According to LAK on r2SCAN geometries, a Zn atom (neighbours O at 1.96, 1.96 and 2.04 Å; H at 1.63 Å; nearest metal Zn at 2.96 Å; 1.63 Å from the defect) at interstitial H (charge -1; as H on metal; nearest metals Zn at 1.6 Å, Zn at 1.7 Å, In at 3.2 Å, In at 3.2 Å and Ga at 3.3 Å) in InGaZnO<sub>4</sub> in the amorphous state (remark: such values missed their lab check; a learned potential made the glass; usually not the lowest form at this charge; the sign means little, as η is near 1) has a nuclear quadrupole coupling constant C_Q of ⁶⁷Zn of 14.0 MHz and an EFG tensor asymmetry of 0.87.